SrZn2As2 [#164] by HSE -> computed band gap 1.15 eV
TbNiGe [#62] by r²SCAN (remark: 4f levels left out) -> computed band gap 0.00 eV
Ba2Sc2O5 [#55] by r²SCANh -> computed band gap 3.91 eV
Ca5Si2N6 [#12] by HSE -> computed band gap 3.72 eV